DFT results

We ran HSE06 hybrid DFT on AlPt4Ti (No. 65) (at the lattice parameters of TiCu4Al) (remark: without LO-TO splitting) and found that its highest phonon wavenumber at q = 0 (without LO–TO splitting) is 374 cm-1.
When CdBeRb2As2 (No. 115) is calculated with DFT (PBEsol), the wavenumber of the lowest-lying optical phonon at the Brillouin zone centre (negative if imaginary) is -62.94 cm-1.
When AcLi2BSeS3 (No. 8) is calculated with DFT (PBEsol), the E_form is -1.33 eV atom⁻¹.
We ran RPA@r2SCAN on Ti3Sb (No. 221) and found that its E_form is -0.40 eV atom⁻¹.
When Al2Cu2SeSTe2 (No. 5) (uniaxially strained by +3% along [010], zero transverse strain) is calculated with DFT (PBEsol), the wavenumber of the lowest-lying optical phonon at the Brillouin zone centre (negative if imaginary) is 59.03 cm-1.
When NaScTe2 (No. 160) is calculated with SevenNet-0 (machine-learned potential), the stiffness matrix element C44 is 1.87 GPa and the Poisson's ratio (Hill) is 0.389.
We ran HSE06 hybrid DFT on Bi2In2PdAg (No. 22) and found that its cell volume per atom is 23.6 Å3/atom.
We ran PET-OMat-S+D3(BJ) (machine-learned potential) on Sn5C3 (No. 121) and found that its bulk modulus K is 87 GPa.